Calculated properties

W substituting for Pd in amorphous Pd80Si20 (averaged over sites) was studied in DFT-r2SCAN (remark: not checked against measurements; a learned potential made the glass; sites were chosen for an easy hop of the host's atom), where its migration energy for exchange with a neighbouring Pd vacancy equals 0.51 eV.
Ir substituting for Pd in amorphous Pd80Si20 (averaged over sites) was studied in PBEsol on r²SCAN geometries (remark: not checked against measurements; a learned potential made the glass; other atoms move most in some hops; some hops don't start from their lowest state; sites were chosen for an easy hop of the host's atom), where its migration energy for exchange with a neighbouring Pd vacancy equals 0.27 eV.
Within PBEsol on r²SCAN geometries, Hg substituting for Pd in amorphous Pd78Cu6Si16 (averaged over sites) (remark: not checked against measurements; a learned potential made the glass; only 2 sites gave a value; sites were chosen for an easy hop of the host's atom) is found to have a migration energy for exchange with a neighbouring Pd vacancy of 0.31 eV.
Pt substituting for Pd in amorphous Pd78Cu6Si16 (averaged over sites) was studied in DFT-r2SCAN (remark: not checked against measurements; a learned potential made the glass; some hops end in hardly any well; sites were chosen for an easy hop of the host's atom), where its migration energy for exchange with a neighbouring Pd vacancy equals 0.45 eV.